Simulation summary

| formula | system | functional | remark | result |
|---|---|---|---|---|
| gas-phase reaction SeHPh → Se + C6H6 | - | ωB97M-V//PBE0-D3(BJ) | not checked against measurements; the program warned about an electronic state; the products need a change of spin | ΔH^‡(298 K), single step 189.9 kJ mol⁻¹; ΔG‡ (298 K, 1 bar), one step 193 kJ mol⁻¹; ΔG‡ (500 K, 1 bar), one step 195 kJ mol⁻¹; ΔG‡ (700 K, 1 bar), one step 198 kJ mol⁻¹ |
| the gas-phase reaction InH2(NEt2) → InH3 + EtN=CHMe | - | CCSD(T)//PBE0-D3(BJ) | not checked against measurements | ΔH^‡(298 K), single step 124.5 kJ mol⁻¹ |
| the gas-phase reaction SiH3CH3 → SiHCH3 + H2 | - | rev-vdW-DF2//PBE0-D3(BJ) | the same calculation in ωB97M-V missed its lab check on main-group barriers | ΔH‡_298 (single step) 226.5 kJ mol⁻¹ |
| gas-phase reaction Zn(C2H5)(hfac) → ZnH(hfac) + C2H4 | hfac: hexafluoroacetylacetonate | CCSD(T)//PBE0-D3(BJ) | the same calculation in ωB97M-V missed its lab check on main-group barriers | ΔH‡_298 (single step) 193.9 kJ mol⁻¹ |
| gas-phase reaction Ge(iPr)4 → GeH(iPr)3 + propene | - | CCSD(T)//PBE0-D3(BJ) | not checked against measurements | ΔH^‡(298 K), single step 383.6 kJ mol⁻¹ |
| the gas-phase reaction Ti(NiPr2)4 → Ti(NHiPr)(NiPr2)3 + propene | - | PBE0-D3(BJ) | not checked against measurements | ΔH^‡(298 K), single step 273.2 kJ mol⁻¹; one-step activation entropy at 298 K and 1 bar 9 J/(mol K) |
| the gas-phase reaction Mo(OMe)4 → MoH(OMe)3 + HCHO | - | r2SCAN-D4//PBE0-D3(BJ) | not checked against measurements; the saddle lies below the separated products; a ground state's spin is unsure; the products need a change of spin | ΔH^‡(298 K), single step 65.6 kJ mol⁻¹ |
| gas-phase reaction BEt3 + NH3 → BEt2(NH2) + C2H6 | - | r2SCAN-D4//PBE0-D3(BJ) | not checked against measurements; the barrier from the reactants' complex may be much higher | ΔH^‡ at 298 K for one step, referenced to isolated reactants 78.2 kJ mol⁻¹ |
| gas-phase reaction Si(CH3)3(N(CH3)2) + SiH3NHSiH3 → Si(CH3)3(N(SiH3)2) + HN(CH3)2 | second reactant: a molecular model of an imide bridge; surface modeled: silicon nitride | ωB97M-V//ωB97X-D3(BJ) | not checked against measurements | ΔH‡ (298 K, singlet path, vs. separated reactants) 99.0 kJ mol⁻¹ |
| the gas-phase reaction Bi(OiPr)3 → Bi(OH)(OiPr)2 + propene | - | CCSD(T)//PBE0-D3(BJ) | not checked against measurements | ΔH^‡(298 K), single step 248.0 kJ mol⁻¹ |
| gas-phase reaction La(tBu)3 → LaH(tBu)2 + Me2C=CH2 | - | ωB97M(2)//PBE0-D3(BJ) | not checked against measurements; the saddle lies below the separated products | ΔH^‡(298 K), single step 48.3 kJ mol⁻¹ |
| gas-phase reaction AlH2F → AlF + H2 | - | ωB97M(2)//ωB97M-V | the same calculation in ωB97M-V missed its lab check on main-group barriers; the program warned about an electronic state | ΔH‡_298 (single step) 356.7 kJ mol⁻¹ |